Computed values

Ge2Si3 (C2/m), (001) surface, 10.6 Å film, hydrogen-capped by DFT-LDA → ionization energy 5.00 eV
CdSb(001) surface (No. 61), 13.1 Å thick film by PBE+D3(BJ) → ionization energy 4.43 eV
BiSb3Se2TeS3, sheet by DFT (PBEsol) (remark: doubtful) → ionization energy 5.28 eV
Pt3SeS5, freestanding sheet by revPBE (remark: doubtful) → ionization energy 6.13 eV
WSSe (No. 160), freestanding sheet, 1-layer by LDA+SOC (remark: doubtful) → ionization energy 5.79 eV
w-BN(10-10) surface, 11.1 Å thick film by HSE06@PBE → ionization energy 7.28 eV
ilmenite CdSnO3(0001) surface (No. 148), 10.0 Å thick film by vdW-DF-cx → ionization energy 6.39 eV
rhombohedral Bi(0001) surface (No. 166), 3.9 Å thick film by r2SCAN meta-GGA → ionization energy 4.83 eV
InAlP2, (11-20) film, about 8 Å thick ({110} on the underlying cubic axes), with Sb for the outermost P by DFT (PBE) → ionization energy 5.13 eV
ordered AlTe0.5Se0.5, freestanding sheet by DFT (PBEsol) (remark: doubtful) → ionization energy 5.37 eV
HfRuTiN3(010) surface (No. 44), 8.3 Å thick film by rev-vdW-DF2 → ionization energy 3.92 eV
YNbO4(001) surface (No. 13), 5.3 Å thick film by DFT (PBEsol) → ionization energy 7.27 eV